crystal, case, functional, mean distance from Mg to 4 C neighbours (for the defect's Mg) [Å]
4H-silicon carbide, "arsenic on the silicon site paired with magnesium on the silicon site, 4H, q = +1, Cs symmetry", HSE06 at r2SCAN's lattice, 2.104